Computed values

1. vanadium and nitrogen co-doped monoclinic ZrO2 (P21/c) with cation-site and anion-site dopant fractions of 6.25% and 3.12% respectively, 0 GPa, Zr30V2O62N2 quasirandom supercell, single configuration: r2SCAN+rVV10 volumetric mass density 5.748 g/cm³, effective polar-mode frequency 346 1/cm
2. Co2Si (space group Pnma), antisite disorder, degree of long-range order 0.51 on a scale from 0 (random) to 1 (ordered), ferromagnetic initial guess: DFT (PBEsol) (remark: a cell changed shape, which a film might not allow) crystallographic density Dx 7.74 g/cm³, volumetric strain with respect to the ideal crystal with an equal number of sites (error bar of at least 0.5 percentage points) 2.1 %
3. P21/c monoclinic phase of Hf0.5Zr0.5O2 with Ag dopants at 6.25% of cation sites and charge-neutralizing O vacancies at 4.69% of sites, 0 GPa, Hf15Zr15Ag2O61 quasirandom supercell, single configuration: r2SCAN+rVV10 volumetric mass density 7.808 g/cm³, effective polar-mode frequency 345 1/cm
4. monoclinic (P21/c) Hf0.5Zr0.5O2 with Zn on 3.12% of the cation sites and W on 3.12% of the cation sites, stress-free, one quasi-random Hf15Zr15ZnWO64 cell: r2SCAN+rVV10 volumetric mass density 8.015 g/cm³, effective polar-mode frequency 341 1/cm
5. monoclinic HfO2 (P21/c) alloyed with Sc and V at 6.25% and 6.25% of the metal sites, respectively, 0 GPa, Hf28Sc2V2O64 quasirandom supercell, single configuration: r2SCAN+rVV10 volumetric mass density 9.484 g/cm³, effective polar-mode frequency 321 1/cm